With SCAN, we obtain for RbKScSbTe4 in P2/m (remark: doubtful: it includes the strain energy of another functional's geometry) an energy of mixing ΔE_mix (reference states: K₂ScSbTe₄ and Rb₂ScSbTe₄, both in space group P2/m) of 5.985 meV per atom.